MoN2Nb (P-6m2, #187)
functional: DFT-PBEsol
remark: without LO-TO splitting
ω_max(Γ): 642 1/cm

GeSiTi2 (P2_1/m, #11)
functional: DFT-PBEsol
frequency of the lowest Γ-point optical mode (negative values denote imaginary frequencies): 89.06 1/cm

Al4CuPt3 (R3, #146)
functional: DFT-PBEsol
formation enthalpy: -0.86 eV/atom

BiSbSTe2 (R3m)
functional: HSE03
calculated bandgap energy: 0.74 eV

MgSe2Zn (P3m1, #156), (11-20) slab, 8.3 Å film
functional: DFT-PBE
calculated minimum direct band gap: 2.351 eV

rock-salt AgBr (Fm-3m, #225), Te_Br, 1 in 16
functional: DFT-PBEsol
cell length a: 5.696 angstrom
average nearest-neighbor distance at the 6-coordinate dopant site: 2.747 angstrom
volume change per atom: 1.152 %

TiGeSb (P4/nmm), (100) surface, 7.4 Å film
functional: DFT-PBEsol
average nearest-neighbor distance: 2.675 angstrom
slab thickness between the outermost nuclei: 5.600 angstrom
minimum distance between any two atoms: 2.571 angstrom

LaO6RuSr2 (R-3, #148), La_Sr^{0}, 30-atom cell, from the pure elements
functional: DFT-PBEsol
remark: not the ground state
energy of formation: -1.71 eV

In2Ga2S3Se (P3m1), neutral Ga vacancy (site 1 of 2), under +1.5% of biaxial strain in the (0001) plane, 32-atom cell, from the pure elements
functional: SevenNet-0+D3(BJ) (machine-learned potential)
energy of formation: 2.41 eV

ReSSe (P-1, #2), 2D sheet, 2 layers
functional: PBE+D3(BJ)
IP: 5.21 eV

rock-salt OSr (Fm-3m, #225), (001) slab, 15.6 Å film
functional: LAK
electron affinity: 1.10 eV
measured: OSr (Fm-3m): electron affinity = 1 eV

FeMnNiPd (P4mm, #99), (110) slab, 5.7 Å film
functional: DFT-r2SCAN
net magnetic moment μ: 2.08 μB per atom

AlIn (P4/mmm, #123)
functional: DFT-r2SCAN
remark: doubtful: the k-mesh, or the interpolation on it, may be too coarse
cell length a: 3.205 angstrom
c-axis length: 4.145 angstrom

AlN3Sc2 (Immm, #71), (001) slab, 9.2 Å film
functional: DFT-PBE
electron affinity: 2.38 eV

HfTi3 (P6_3/mmc, #194), (0001) slab, 9.3 Å film
functional: DFT-PBEsol
mean density of states in a window of roughly ±0.2 eV centred on E_F: 1.572 states/eV per atom

TiTaRu2 (P4/mmm), (110) surface, 4.3 Å film
functional: DFT-PBEsol
surface energy γ: 2.47 J/m^2

HfO2 (Pca21)
functional: DFT-PBE
cell length a: 5.278 angstrom
lattice parameter b: 5.053 angstrom
c-axis length: 5.085 angstrom
volumetric mass density: 10.31 g/cm^3
average nearest-neighbor distance: 2.065 angstrom
minimum distance between any two atoms: 2.036 angstrom
measured: HfO2 (phase not stated): density = 10 g/cm³

MoB2 (P63/mmc)
functional: PET-OMAD-S (machine-learned potential)
formation enthalpy: -0.42 eV/atom
measured: MoB2 (phase not stated): formation enthalpy = -23 kcal/mol (298 K)

spinel CdSe4Y2 (Fd-3m, #227)
functional: DFT-r2SCAN
m_h* (harmonic average over directions): 0.420 m_e

chalcopyrite InLiTe2, (110) slab, 4.6 Å film
functional: HSE06@PBE
calculated minimum direct band gap: 2.446 eV
measured: bulk InLiTe2 (tetragonal, I-42d): band gap = 1.5 eV (direct)

Co2MoSi2V (Pmn2_1, #31), (100) slab, 3.5 Å film
functional: DFT-PBEsol
work function: 4.73 eV

Ta2AsP (Imm2), (010) surface, 10.2 Å film
functional: DFT-PBEsol
work function: 4.73 eV

Bi2GaIn (P4_2/nmc, #137), (001) slab, 4.9 Å film
functional: rSCAN
remark: doubtful: it includes the strain energy of another functional's geometry
surface energy γ: 0.17 J/m^2

Hg2SeTe (R3m, #160), (11-20) slab, 4.6 Å film
functional: HSE03
calculated bandgap energy: 1.72 eV